Simulation summary

cubic Zn₇MgSe₈ [#216], Be_Zn, an ordered alloy, on the 24g site with 4 Se neighbours at a mean 2.46 Å / DD-RSH-CAM / only stable charge 0.00 e
gallium antimonide-I, Pdᵢ / r²SCAN+rVV10 with HSE06 band edges (remark: a lower state may be missing; a further charge may be stable) / only stable charge 0.00 e
rock-salt lead selenide, Sr_Pb / DD-RSH-CAM (remark: this method missed its lab check) / only stable charge 0.00 e